3C-SiC (F-43m), interstitial H, charge -1, no free-carrier scattering, 1e20 defects/cm³; PBEsol (partly with r²SCAN force constants) + T-matrix and Boltzmann transport (remark: the same calculation in r2SCAN missed its lab check on dopants that give free carriers; the defect's scattering is probably a little low; may not be converged in the phonon mesh); phonon thermal conductivity at 300 K including only the defect's force-constant perturbation and not its mass 324 W/(m·K)